Q: What does RPBE at r2SCAN's lattice give for Bi on Si's site next to C on Si's site in diamond cubic Si in Fd-3m (charge -1, Cs but nearly C3v symmetry, local vibrational mode: the highest of 2)?
A: The harmonic mode frequency ω (64-site supercell, Brillouin zone sampled at one point) is 762 cm⁻¹.

Task: estimate the PBEsol result for the band of the O-H stretch of OH bonded to Si (2 modes per cell) at the reacting site before the step O-H* + SiMe3Cl → O-SiMe3* + HCl on a-SiO₂ with 4.1 surface OH sites per nm² (cell area 1.5 nm²) (remark: such values missed their lab check in r2SCAN+rVV10; one small patch, and a learned potential made the glass).
Answer: ω_harm (intensity-weighted mean) 3741 cm⁻¹

Q: What does rev-vdW-DF2 give for the band of the antisymmetric N-H stretch of weakly hydrogen-bonded NH2 bonded to Si (one mode per cell) at the reacting site after the step N-H* + HfCp(NMe2)3 → N-Hf(C5H5)(NMe2)2* + HNMe2 on β-Si₃N₄(0001) with surface densities of 6.0 nm⁻² for NH₂ and 6.0 nm⁻² for NH (cell area 1.5 nm²) (remark: such values missed their lab check in r2SCAN+rVV10; the product may have lower forms)?
A: The harm. freq. is 3490 cm⁻¹.